Computed values

DFT-r2SCAN gives LaGdO2(10-17) (space group R-3m) a work function of 2.6 eV.
DFT-r2SCAN predicts that the (0001) surface of Sc8N5 (space group R-3m) has a work function of 4.5 eV.
DFT-r2SCAN gives Ba5Bi2O2 (space group Ima2) an electronic permittivity by r2SCAN of 7.54.
DFT-r2SCAN predicts that Ba2In2Bi3 (space group C2/m) has a magnetic moment of 0.0 μB per atom.